At the transition-state theory on r2SCAN+rVV10 level, the reaction O-H* + Hf(NO3)4 → O-Hf(NO3)3* + HNO3 on OH-terminated amorphous HfO₂ (6.7 OH nm⁻²) (cell footprint 1.19 nm², gas pressure set to 10 Pa) (remark: this method missed its lab check on sticking probabilities; a lower, reacted state exists; one patch of a glass that a learned potential made) shows a log10 of the net rate per site in s⁻¹, ignoring competing reactions (150 °C) of 1.3, a log10 of the net rate per site in s⁻¹, ignoring competing reactions (250 °C) of 3.4, a log10 of the net rate per site in s⁻¹, ignoring competing reactions (350 °C) of 4.0 and a log10 of the net rate per site in s⁻¹, ignoring competing reactions (450 °C) of 4.0.

According to RPBE//r2SCAN+rVV10, the reaction BH3(g) → BH2* + H* (dissociative adsorption; BH2 goes to the C atom and H to the Si atom) at an atom of a step's edge and a top atom bonded to it (bare C and bare Si) on otherwise H-covered 4H-SiC(0001) with bilayer steps (2.62 nm² cell) (remark: not checked against measurements) has a reaction energy (from the separated reactants to the product) of -2.51 eV.

According to r2SCAN+rVV10, the reaction [C6H15O3Si]* + MoO2Cl2 → Cl* + [C6H15O3Si]MoO2Cl* at a full inhibitor layer of trimethoxy(propyl)silane (bound by Si(nPr)(OMe)3 → SiC6H15O3* + ½ H2; 1.9 per nm²) on clean Ru(0001) (surface cell area 1.57 nm²) (remark: not checked against measurements; the top may be a constrained point on the way into the layer) has a transition-state energy (relative to the separated reactants) of -0.48 eV.

According to G0W0 from r2SCAN + r2SCAN relaxation energies, interstitial Pt in α-Si3N4 (space group P31c) (remark: a lower state may be missing; spin-orbit coupling matters here, and is left out; less sure for a partly filled d or f shell; an unsure finite-size correction; the host's gap may be too narrow; not converged with the cell's size; not checked against measurements) has a transition level above valence band (+2/+1) of 1.32 eV.

At the r2SCAN-D4//ωB97X-D3(BJ) level, gaseous GaMe2(CH2Ph) (name: (benzyl)dimethylgallium) (remark: not checked against measurements) shows an adiabatic ionization energy of 7.20 eV, an adiabatic electron affinity of 0.37 eV and an anion vertical detachment energy of 1.07 eV.

At the HSE06 ΔSCF on r2SCAN+rVV10 geometries level, a surface O atom (bonded to Si, and to Zr of the adsorbate; 0.2 Å below the adsorbate-free surface's top heavy atom) beside the adsorbed product of the step O-Zr(C5H5)(NMe2)2* + O3 → O-Zr(C5H5)(NMe2)(NMeCH2-OOOH)* (earlier: ZrCp(NMe2)3 binds at O-H and loses NMe2 as HNMe2) on low-cristobalite SiO₂ (101) facet terminated by single silanols at 4.9/nm² (areal coverage of 0.61 per square nanometer) (remark: its lab check passed, but had no case like this; the product may have lower forms) shows a core-level O 1s binding energy (from the vacuum level of the adsorbate-free surface, calibrated to one measured line) of 536.63 eV and a core-level O 1s binding-energy shift (relative to the substrate's own line) of -1.32 eV.

At the a collision-limit estimate on r2SCAN-D4//PBE0-D3(BJ) level, the gas-phase reaction BaCp2 → BaCp + Cp (remark: not checked against measurements) shows a log10 of an upper bound on the high-pressure rate constant in s⁻¹ (200 °C) of -21.6, a log10 of an upper bound on the high-pressure rate constant in s⁻¹ (300 °C) of -14.7 and a log10 of an upper bound on the high-pressure rate constant in s⁻¹ (400 °C) of -9.8.

According to LDA, monoclinic (P21/c) ZrO2 with Sc on 3.12% of the cation sites and Ta on 3.12% of the cation sites (stress-free, one quasi-random Zr30ScTaO64 cell) has a mean static permittivity (at fixed strain) of 19.6, a lowest principal static permittivity (at fixed strain) of 16.0, a middle principal static permittivity (at fixed strain) of 20.5 and a highest principal static permittivity (at fixed strain) of 22.5.

At the r2SCAN+rVV10 level, an antiparallel bilayer of HfS2 midway between AbC AcB and AbC BaC stacking (sites lettered from the bottom, anions in capitals, doped by two symmetric gates, carriers at 300 K, atoms held fixed) (remark: not checked against measurements) shows an electronic free energy relative to AbC AcB stacking with 3×10¹³ holes per cm² of 11.46 meV per unit cell, an electronic free energy relative to AbC AcB stacking with 1×10¹³ holes per cm² of 11.72 meV per unit cell, an electronic free energy relative to AbC AcB stacking with 0.3×10¹³ holes per cm² of 11.77 meV per unit cell, an electronic free energy relative to AbC AcB stacking with no carriers of 11.79 meV per unit cell, an electronic free energy relative to AbC AcB stacking with 0.3×10¹³ electrons per cm² of 11.79 meV per unit cell and an electronic free energy relative to AbC AcB stacking with 1×10¹³ electrons per cm² of 11.76 meV per unit cell.

At the harmonic transition-state theory on r2SCAN+rVV10//rev-vdW-DF2 level, the reaction CHCHCHCHCHO* + O* → CHCHCHCHCO* + OH* on the Rh(111) surface (remark: the same calculation in rev-vdW-DF2 missed its lab check on barriers; a lower path, on which other bonds change too, may exist; the slab's lower magnetic state isn't used) shows a log10 of the forward rate constant in s⁻¹ (200 °C, per site at unit coverages) of -3.8, a log10 of the forward rate constant in s⁻¹ (300 °C, per site at unit coverages) of -0.7, a log10 of the forward rate constant in s⁻¹ (400 °C, per site at unit coverages) of 1.5 and a log10 of the backward rate constant in s⁻¹ (300 °C, per site at unit coverages) of -3.0.

At the r2SCAN+rVV10 level, Pca2_1 Hf₀.₅Zr₀.₅O₂:(Y,Gd) with 3.12% Y and 3.12% Gd on the cation sublattice and 1.56% charge-compensating V_O on the O sublattice (all stresses relaxed to zero, one SQS model Hf₁₅Zr₁₅YGdO₆₃, homogeneous (not domain-wall) switching with polar and spacer layers swapped) (remark: not checked against measurements) shows a switching barrier of 48.7 meV per formula unit, an energy of the reversed state relative to the start, with the dopants left in place of 17.1 meV per formula unit and a spontaneous polarization (half the charge switched along c) of 48.5 μC/cm².

According to HSE06, a gallium dopant on a germanium site (Ga_Ge) in cristobalite-like GeSe₂ (space group I4̄2d, tetragonal) (remark: not checked against measurements) has a highest stable charge of 1 e and a lowest stable charge of -1 e.

According to ωB97M-V//ωB97X-D3(BJ), the gas-phase dissociative electron attachment e⁻ + TaCl4(NEt2) → TaCl3(NEt2) + Cl⁻ (remark: not checked against measurements) has a thermochemical threshold energy at 0 K of 0.13 eV.

At the scalar-relativistic ωB97M-V level, an isolated pair of neutral La and Bi atoms (lowest electronic state found, classical scattering by the repulsive part of the potential, by centre-of-mass energy) (remark: not checked against measurements) shows a momentum-transfer cross section (at 100 eV) of 6.69 Å², a momentum-transfer cross section (at 300 eV) of 4.21 Å², a momentum-transfer cross section (at 1000 eV) of 2.40 Å² and a momentum-transfer cross section (at 3000 eV) of 1.33 Å².

According to r2SCAN on r2SCAN+rVV10 geometries, a free-standing (110)-cut slab of CaF₂-type CeO₂ (Fm-3m) containing 7 cation planes (pristine surface) (remark: not checked against measurements) has a surface energy (mean of both faces) of 1.22 J/m², an energy relative to the bulk cubic (fluorite, Fm-3m) phase of 453.8 meV per cation and a magnitude of the difference between its faces' vacuum levels of 0.00 eV.

According to optB88-vdW//r2SCAN+rVV10, the reaction [Cl]* + Hf(NMe2)4 → NMe2* + [Cl]Hf(NMe2)3 (Hf(NMe2)4 = tetrakis(dimethylamido)hafnium) at a full inhibitor layer of trichloro(propyl)silane (bound by Si(nPr)Cl3 → SiC3H7* + 3 Cl*; 1.3 per nm²) on clean W(110) (surface cell area 1.48 nm²) (remark: not checked against measurements; from a constrained structure, not a true saddle) has a transition-state energy (relative to the separated reactants) of -0.90 eV and an activation barrier (from the adsorbed state) of 0.55 eV.

At the ωB97X-D3(BJ) level, the gas-phase reaction Si(CH3)3(OCH3) + Si(NH2)(OSiH3)3 → Si(CH3)3(NH2) + Si(OCH3)(OSiH3)3 (second reactant: a molecular model of an amino group on oxide; surface modeled: silicon oxynitride) shows a Si-N distance (new bond in the first product) of 1.73 Å, a Si-N Mayer bond order (new bond in the first product) of 1.15, a Hirshfeld charge on the Si in the first product of 0.41 e, a Si-O distance (new bond in the second product) of 1.62 Å, a Si-O Mayer bond order (new bond in the second product) of 1.24 and a Hirshfeld charge on the Si at the reaction site in the second product of 0.60 e.

At the r2SCAN on r2SCAN+rVV10 geometries level, an N atom (bonded to 2 C and Ta; N-C 1.44 Å, N-Ta 2.06 Å) of intact adsorbed Ta(NMe2)5 on TiN(100) (clean surface) (areal coverage of 0.86 per square nanometer) shows a Bader charge of N (ground state) of -1.24 e.

At the PBE0-D3(BJ) on r2SCAN+rVV10 geometries level, the reaction Al-N + HF → Al-F + H-N of one molecule with one Al-N bond in glassy AlN (site: one bond selected for low TS energy, length: 2.04 Å, attacked Al neighbours: 4 N, leaving N neighbours: 4 Al, angles to the bond at N: 87°, 114°, 116°) (remark: a learned potential made the glass; the molecule falls apart with no barrier) shows a calculated gap of the cell at Γ (in the product) of 4.35 eV.

At the rev-vdW-DF2 level, MoO₂F₂* + Si(CH₃)₃* → MoO₂F* + SiF(CH₃)₃* on Mo(110) (remark: this method puts whole depositions too far uphill) shows a reaction energy (each species adsorbed separately) of 0.29 eV.

According to r2SCAN, charge-compensated Lu-doped tetragonal Hf₀.₅Zr₀.₅O₂ (P42/nmc) with Lu on 6.25% of cation sites and vacancies on 1.56% of O sites (on a (001) polar-phase template at 0% epitaxial strain, in its own energetically favored orientation, one Hf₁₅Zr₁₅Lu₂O₆₃ quasirandom configuration) (remark: not checked against measurements; the tetragonal cell is distorted, and is tetragonal only on average) has a shortest edge of the pseudocubic cell of 5.062 Å, a middle edge of the pseudocubic cell of 5.104 Å and a longest edge of the pseudocubic cell of 5.272 Å.

At the PBEsol + Boltzmann transport with a constant mean free path level, ZrW2 (space group Fd-3m) (r2SCAN structure) (remark: not checked against measurements) shows a transverse orbital magnetoresistance Δρ/ρ (averaged over three axes, with field times mean free path at 100 T nm) of 0.71 %, a transverse orbital magnetoresistance Δρ/ρ (averaged over three axes, with field times mean free path at 1000 T nm) of 26 %, a longitudinal orbital magnetoresistance Δρ/ρ (averaged over three axes, with field times mean free path at 100 T nm) of 0.13 % and a longitudinal orbital magnetoresistance Δρ/ρ (averaged over three axes, with field times mean free path at 1000 T nm) of 5.1 %.

According to r2SCAN, an O atom (bonded to 2 Ga and 1 Zn; 3.23 Å from the defect) at an O vacancy (charge 0; the missing O was bonded to 1 In, 1 Ga and 2 Zn; nearest metals Ga at 1.6 Å, Zn at 1.8 Å, In at 2.2 Å, Zn at 2.6 Å and Ga at 3.5 Å) in amorphous InGaZnO4 of low density (5.53 g/cm³) (remark: such values missed their lab check; a learned potential made the glass) has a quadrupole coupling C_Q of ¹⁷O of 4.78 MHz and a field-gradient asymmetry η of 0.79.

According to binary-encounter-Bethe (BEB) theory on Hartree-Fock orbitals with an ωB97M-V threshold, gaseous ZnEt(NH2) (name: amido(ethyl)zinc) (remark: not checked against measurements) has a total electron-impact ionization cross section at 10 eV of 0.164 Å², a total electron-impact ionization cross section at 12 eV of 0.692 Å², a total electron-impact ionization cross section at 15 eV of 1.75 Å², a total electron-impact ionization cross section at 20 eV of 4.07 Å², a total electron-impact ionization cross section at 30 eV of 7.45 Å² and a total electron-impact ionization cross section at 50 eV of 10.4 Å².

According to HSE06//r2SCAN+rVV10, the reaction O(surface) + F2(g) → 2 F(surface) + 1/2 O2(g) on F-substituted β-Ga₂O₃(010) (rearranged, initially clean, 5.1 O replaced per nm², 2 F per replaced O) (1.37 nm² supercell) (remark: not checked against measurements; a rebuilt layer, which a real surface needn't reach) has a mean reaction energy (from zero up to this coverage) of -5.12 eV.

According to B2GP-PLYP-D3(BJ)//ωB97X-D3(BJ), the gas-phase dissociative ionization e⁻ + Mo(CO)2(PF3) → Mo(CO)2 + PF3⁺ + 2 e⁻ (remark: not checked against measurements; a ground state's spin is unsure) has a thermochemical threshold energy at 0 K of 13.94 eV.

According to r2SCAN + transition-state theory with r2SCAN vibrations, Ti adatom on C49 TiSi₂(001) (Si/Ti-terminated) (ideal, unreconstructed surface) (remark: this method missed its lab check on pure metals' adatoms; its lowest form is Ti on Si's site plus Si adatom; uses lower magnetic states in which it wasn't relaxed; this ideal face wouldn't be stable in equilibrium) has a log10 of the defect's own diffusion coefficient in cm²/s at 300 °C (along [100]) of -13.9, a log10 of the surface mass-transport diffusivity δD in cm³/s at 100 °C (along [100], stoichiometric crystal) of -48.6, a log10 of the surface mass-transport diffusivity δD in cm³/s at 300 °C (along [100], stoichiometric crystal) of -34.7 and a log10 of the surface mass-transport diffusivity δD in cm³/s at 400 °C (along [100], stoichiometric crystal) of -30.9.

According to BEEF-vdW on rescaled rev-vdW-DF2 geometries, substitutional Ag on one Si site 2.7 Å below the Si-terminated IrSi(011) surface (crystal axes b, a, c in order of increasing length) (remark: the same calculation in rev-vdW-DF2 missed its lab check on pure metals) has a substitution energy (Ag taken from solid Ag, Si returned to solid Si) of 3.59 eV.

At the PBEsol level, an anatase cell of 8 TiO₂ units with 4 Sc and 4 Ta occupying Ti positions (most stable configuration found, cell and ions fully relaxed, P2/c symmetry) (remark: not checked against measurements) shows a calculated band gap of 3.69 eV.

At the PBE0-D3(BJ)//ωB97X-D3(BJ) level, the gas-phase dissociative ionization e⁻ + HfCl4(SMe2) → HfCl4⁺ + Me2S + 2 e⁻ (remark: not checked against measurements) shows a thermochemical threshold energy at 0 K of 12.04 eV.

At the PBEsol on r2SCAN+rVV10 geometries level, a shorted capacitor of polar (Pca21) Hf0.5Zr0.5O2 (001) between Mo(110) electrodes (8 cation planes thick, ordered alloy, bcc Mo strained to fit the film, abrupt single-domain model, polarization counted from cubic fluorite, with La in place of all the outermost cations and 1/2 O removed for each outermost cation at its top interface) (remark: not checked against measurements; such voltages were far off in lab checks, mostly with the wrong sign) shows a built-in voltage (top electron barrier minus bottom, at zero displacement field) of 0.39 V.

At the r2SCAN level, P trapped at a vacancy of Al in Al3Sc (space group Pm-3m) (P next to 4 Sc and 8 Al, including the vacancy's formation, P taken from P2 gas, removed Al referred to the pure element) (remark: not checked against measurements) shows a solution energy (without zero-point energy) of -0.57 eV and a solution energy (with zero-point energy) of -0.57 eV.